Calculated properties

- BaRbCO<sub>3</sub>F (P-6m2): PBEsol (remark: doubtful: the cell is unstable against strain in DFT) VRH Young's modulus 28.16 GPa, ν<sub>VRH</sub> 0.385, polycrystalline longitudinal sound velocity 3.763 km/s, speed of sound (shear waves, polycrystal) 1.630 km/s, Debye temperature (elastic) 206.5 K
- Mg3HgO4 (P-6m2): PBEsol VRH Young's modulus 47.45 GPa, ν<sub>VRH</sub> 0.432, m<sub>h</sub>* (harmonic average over directions) 0.440 m_e